Computed values

When Al₂B₂N₃As (space group P3m1) is calculated with r2SCAN+rVV10, the density of states N(E) averaged over approximately EF ± 0.2 eV is 0.110 states/eV per atom.
We ran r2SCAN on TiTa3Si2C6 (space group P3m1) and found that its volume is 13 Å^3/atom.
We ran PET-OMat-S (machine-learned potential) on EuAgGa3 (space group I4mm) (remark: not the ground state) and found that its lowest optical phonon frequency at Γ (imaginary shown as negative) is 54.12 cm⁻¹.
When ZrTi3SSe7 (space group Cm) is calculated with rev-vdW-DF2, the volume is 22 Å^3/atom.
We ran r2SCAN on Al₃Cu (space group P6₃/mmc) and found that its volumetric mass density is 3.896 g/cm³, its ⟨dNN⟩ is 2.493 Å, its lattice parameter a is 4.301 Å, its cell length c is 7.690 Å and its average nearest-neighbor distance at the 11-coordinate Cu site is 2.672 Å.
When Ga₂Zn₃CdAg₂S₈ (space group P1) (+3% strain along the [010] axis, no transverse cell relaxation) is calculated with r2SCAN, the conduction-band effective mass is 0.18 mₑ.
We ran PBEsol on a 2D slab of InC₁₂ and found that its E_form is 0.1 eV per atom.
When NbHf₂Si₂Ge (space group Cmmm) is calculated with LDA (remark: doubtful), the density of states N(E) averaged over approximately EF ± 0.2 eV is 0.498 states/eV per atom.